{"compound": "BaCu2SnSe4", "space_group": "Ama2", "method": "Boltzmann equation in r2SCAN", "wave-like tunneling fraction of the lattice thermal conductivity at 300 K calculated with r2SCAN [%]": 13.14, "κph anisotropy ratio (max/min, 300 K, r2SCAN-BTE)": 1.41, "r2SCAN BTE phonon thermal conductivity κph in the direction of poorest heat conduction at 300 K [W m-1 K-1]": 0.96, "mean relative phonon linewidth at 300 K (r2SCAN) [%]": 4.9, "BTE-calculated mean phonon thermal conductivity κph at 300 K using the r²SCAN functional [W m-1 K-1]": 1.17}
{"compound": "Tl3In5Se8", "space_group": "P422", "system": "(110) surface", "method": "r2SCAN+rVV10", "surface energy [J m-2]": 0.52}
{"compound": "Ti6N5", "space_group": "No. 12", "method": "PBEsol", "bulk modulus K [GPa]": 250}
{"compound": "Ba2V2O7", "space_group": "No. 2", "method": "r2SCAN", "bulk modulus K [GPa]": 47}
{"compound": "L21 ScPd2In", "method": "r2SCAN", "defect-free London length λL calculated with r2SCAN, including the spin-orbit correction if any [nm]": 40, "r2SCAN superconducting coherence length in the clean limit, including any spin-orbit correction [nm]": 1727, "λep⟨(ħω)²⟩ in r²SCAN, including any correction for spin–orbit coupling [meV²]": 68, "ω_log (r2SCAN, with any SOC correction) [meV]": 9.3, "clean-limit depairing current density [MA/cm²]": 3.6}
{"compound": "Al2SiS", "space_group": "I-42d", "method": "r2SCAN", "maximum directional lattice thermal conductivity at 300 K from the Boltzmann transport equation with r2SCAN [W m-1 K-1]": 24.13}
{"compound": "Sr4SnN4", "space_group": "No. 2", "method": "strained cells' stresses (r2SCAN+rVV10)", "longitudinal modulus M passed to AMSET [GPa]": 122}
{"compound": "Li3UO4", "space_group": "No. 139", "method": "r2SCAN+U", "formation enthalpy [eV per atom]": -2.82}
{"compound": "NbTe3", "space_group": "No. 63", "method": "optB86b-vdW", "calculated energy gap [eV]": 0.00}
{"compound": "TbMn2Ge2", "space_group": "I4/mmm", "system": "(104) surface", "method": "r2SCAN", "surface energy [J m-2]": 1.21}
{"compound": "AgCd2AlSe4", "space_group": "Pmn21", "system": "temperature: 300, carriers: holes, doping: 19", "method": "r2SCAN", "effective polar optical phonon energy ħω_po [meV]": 25, "longitudinal modulus M passed to AMSET [GPa]": 76}
{"compound": "TiNb3O6", "space_group": "No. 148", "system": "(10-11) face", "method": "r2SCAN+U", "ionisation energy [eV]": 4.61}
{"compound": "Sc7Ga2Te2", "space_group": "No. 44", "method": "r2SCAN+rVV10", "magnetization M [μ_B/atom]": 0.00}
{"compound": "ordered Sr0.75Ca0.25TiO3", "space_group": "No. 5", "method": "HSE06", "formation enthalpy [eV per atom]": -3.27}
{"compound": "AgHg2BS4", "space_group": "No. 31", "method": "r2SCANh", "formation enthalpy [eV per atom]": -0.30}
{"compound": "Ra3Al3N5", "space_group": "No. 15", "method": "r2SCAN", "theoretical density [g/cm^3]": 6.98, "energy relative to competing phases [meV/atom]": 10, "crystal binding energy relative to isolated atoms [eV per atom]": 4.63}
{"compound": "Ga2V3O8", "space_group": "No. 15", "method": "r2SCAN+U", "theoretical density [g/cm^3]": 4.98, "energy relative to competing phases [meV/atom]": 27}
{"compound": "SrFeSbO6", "space_group": "No. 149", "method": "HSE06", "calculated minimum direct band gap [eV]": 2.98}
{"compound": "chalcopyrite CuGaTe2", "space_group": "No. 122", "system": "bands: hse06, direction: fastest, kelvin: 300, field: 20, length: 50, height: 0.45", "method": "ensemble Monte Carlo (on r2SCAN's valleys corrected by HSE06, with an input set by hand)", "remark": "with an input chosen by hand", "average electron velocity over the first 50 nm at 20 kV/cm [10⁷ cm/s]": 2.00, "Monte Carlo electron mobility along the field [cm²/(V s)]": 4200}
{"compound": "Ba3Ge6O9N4", "space_group": "No. 143", "system": "gap: HSE06, wavelength: 589, thickness: 500", "method": "r2SCAN", "calculated Kane energy at the minimum direct band gap [eV]": 0.17}
{"compound": "Hf4CoGa", "space_group": "No. 216", "method": "r2SCAN", "theoretical density [g/cm^3]": 12.33, "energy relative to competing phases [meV/atom]": 73, "crystal binding energy relative to isolated atoms [eV per atom]": 5.80, "N(EF) [per eV per atom]": 0.80}
{"compound": "MgCdZn2Se4", "space_group": "I-4", "method": "ensemble Monte Carlo (on r2SCAN's valleys corrected by HSE06)", "electron velocity roll-off from the peak field Ep to 2E_p [%]": 32, "peak electron drift velocity [10⁷ cm/s]": 1.83, "electric field to reach 90% of the maximum electron drift velocity [kV/cm]": 30, "Monte Carlo electron mobility along the field [cm²/(V s)]": 630, "field strength at which the electron drift velocity vd peaks [kV/cm]": 39, "average electron energy at 100 kV/cm [eV]": 1.163}
{"compound": "CoPSe", "space_group": "No. 61", "method": "r2SCAN+rVV10", "formation enthalpy [eV per atom]": -0.51}
{"compound": "LiSm2OsO6", "space_group": "P21/c", "method": "r2SCAN", "atomic volume [Å3/atom]": 11.8}